DFT results

compound & space group & case & functional & average DOS within approximately ±0.4 eV of the Fermi level [states/eV per atom] \\
\hline
HgSn$_3$SbP & P2$_1$/m, #11 & - & GAM & 0.376 \\
Pd$_2$In$_3$ & P$\bar{3}$m1, #164 & Pb replacing In (Pb$_{In}$) (6-fold site), 11.1% Pb & WC & 0.297 \\
Nb$_3$Cr & Fm$\bar{3}$m, #225 & - & TM & 1.293 \\
platinum digermanide & Pnnm, #58 & Ag replacing Pt (Ag$_{Pt}$), 1 in 8 & HSE06 hybrid DFT & 0.264 \\